| crystal | system | functional | remark | result |
|---|---|---|---|---|
| a-In–Ga–Zn–O with cation ratio In:Ga:Zn = 3:2:1 | O atom (bonded to 2 In and 1 Ga at 1.84 to 2.15 Å), quenched sample no. 3, free of defects | HSE06 on r²SCAN geometries | such values missed their lab check; a learned potential made the glass | nuclear quadrupole coupling constant C_Q of ¹⁷O 4.87 MHz |
| amorphous In-Ga oxide (In:Ga = 2:1) | O atom (bonded to 3 In and 1 Ga at 1.86 to 2.31 Å), defect-free, quenched sample 8 | r2SCAN meta-GGA | such values missed their lab check; a learned potential made the glass | nuclear quadrupole coupling constant C_Q of ¹⁷O -2.61 MHz; quadrupole asymmetry parameter η 0.49 |